## Ar at the Σ5 (001) twist grain boundary in bcc Mo, area per solute atom of 0.99 nm²
PBEsol results
remark: the same calculation in r2SCAN missed its lab check
minimum segregation energy over all sites, relative to a substitutional site in bulk Mo (negative if bound): -1.51 eV

## Ni at the Mo(110)/Ru(0001) coincidence interface, Mo-site substitution (most open site), one solute atom every 1.05 nm², 15:16 lattice match of surface cells, rotated 24.7°, Ru under 3% and 0.9% strain
r2SCAN results
remark: not checked against measurements; an idealized interface, with no sites tried inside the Ru
energy of the segregated solute minus that of the solute on a substitutional site in bulk Mo: -0.66 eV

## Zn at the coincidence interface of Mo(110) with Ti(0001), one solute atom per 1.05 nm², matched at 15:14 surface cells, rotated by 0.4°, Ti strained by 1.4% and -0.6%
RPBE results
remark: not checked against measurements; an idealized interface, with no sites tried inside the Ti; the partner has distorted; may depend strongly on the coverage
minimum segregation energy over all sites, relative to a substitutional site in bulk Mo (negative if bound): -0.88 eV

## Zr at the coincidence interface of Mo(110) with Ti-terminated TiN(111), substituting on the most open Mo site, one solute atom per 0.98 nm², matched at 14:13 surface cells, rotated by 0.8°, TiN strained by 0.2% and -2.7%
r2SCAN results
remark: not checked against measurements; an idealized interface, with no sites tried inside the TiN
energy of the segregated solute minus that of the solute on a substitutional site in bulk Mo: 0.13 eV

## Sn at the coincidence interface between Mo(110) and bilayer graphene, solute density one per 1.12 nm², 16:22 coincidence cell, 6.2° rotation, graphene strained by -0.1% and -2.6%
rev-vdW-DF2 results
remark: not checked against measurements; an idealized interface, with no sites tried inside the graphene
minimum segregation energy over all sites, relative to a substitutional site in bulk Mo (negative if bound): -1.63 eV

## Ag segregant at the coincidence interface between Mo(110) and β-Si$_{3}$N$_{4}$(0001), solute at the most open of the Mo sites, 1.05 nm² of interface per solute, matching 15:2 surface unit cells, rotated 19.5°, Si$_{3}$N$_{4}$ at 3.6% and 1.5% strain
r2SCAN results
remark: not checked against measurements; an idealized interface, with no sites tried inside the Si3N4
energy of the segregated solute minus that of the solute on a substitutional site in bulk Mo: -1.33 eV